Calculated properties

[B3LYP-D4/C-PCM] third transition state in the aqueous cleavage of the Si-C bond of SiF3-C≡CH (a cluster model of a low-k film, as made or after a plasma) by OH⁻, 3 further explicit waters, etchant at 1 mol/L, associative path; at this point: 2 H transfers: Si–C distance to the leaving group = 3.763 Å, magnitude of the imaginary vibrational frequency = 389 cm^-1
[ωB97X-D3(BJ)] transition state of the gas-phase reaction Ru(C2H5)Cp(CO)2 + Si(NH2)4 → Ru(C2H5)(NH2)(CO)2 + Si(NH2)3(cyclo[CHCHCHCHCH]), singlet path, step 1 of 2; second reactant: a molecular model of an amino group; surface modeled: silicon nitride (remark: another of the model's groups binds in the highest saddle, which may lie too low): r(Si–C) for the bond made in the reaction = 2.07 Å, Si-C Mayer bond order (bond formed by the reaction) = 0.79
[ωB97X-D3(BJ)] the transition state of the gas-phase ligand exchange Mo(CH2CHCH2)Cp(CO)2 + SiH3N(CH3)2 → Mo(N(CH3)2)Cp(CO)2 + SiH3CH2CHCH2, singlet path: distance between the Si and C atoms of the bond being made = 2.01 Å, Mayer bond order of the incipient Si···C bond = 0.85
[ωB97X-D3(BJ)] the transition state of the gas-phase ligand exchange Al(C2H5)3 + SiCl(CH3)3 → Al(C2H5)2Cl + Si(CH2CH3)(CH3)3, singlet path: distance between the Si and C atoms of the bond being made = 2.58 Å, Mayer bond order of the incipient Si···C bond = 0.34
[B3LYP-D4/C-PCM] second transition state in the aqueous oxidation of the Si-C bond of SiF3-CH2SiH3 (a cluster model of SiC or SiCO) by H2SO5, 3 further explicit waters, etchant at 1 mol/L, its parts already together, multistep oxidation; at this point: C-O forms, Si-C breaks, O-O breaks and H transfer: Si–C distance to the leaving group = 2.034 Å, magnitude of the imaginary vibrational frequency = 520 cm^-1
[B3LYP-D4/C-PCM] the intermediate in the aqueous cleavage of the Si-C bond of Si(OH)3-CH3 (a cluster model of a low-k organosilicate) by F⁻, 6 further explicit waters, etchant at 1 mol/L, associative path; at this point: adduct: Si–C distance to the leaving group = 1.880 Å, new-bond length d(Si–F) = 1.845 Å, ∠(new ligand–central atom–leaving group) = 88 °
[ωB97X-D3(BJ)] ligand-exchange pathway from SiHCl(CH3)2 + SiH4 to SiH2ClCH3 + SiH3CH3 in the gas phase: Si–C interatomic distance for the bond that reacts in the first reactant = 1.86 Å, Mayer bond order (MBO) of the reactive Si–C bond in the first reactant = 1.13, first reactant's Hirshfeld charge on silicon = 0.37 e, r(Si-H) for the reacting bond of reactant 2 = 1.48 Å, Mayer bond order (MBO) of the reactive Si–H bond in the second reactant = 0.96, Si Hirshfeld charge (reactant 2) = 0.29 e
[ωB97X-D3(BJ)] intermediate of the gas-phase reaction RuCp2 + Si(OH)(OSiH3)3 → RuCp(OH) + Si(OSiH3)3(cyclo[CHCHCHCHCH]), singlet, with both the old and the new bonds; second reactant: a molecular model of a lone silanol; surface modeled: silica: r(Si–C) for the bond made in the reaction = 1.89 Å, Si-C Mayer bond order (bond formed by the reaction) = 0.95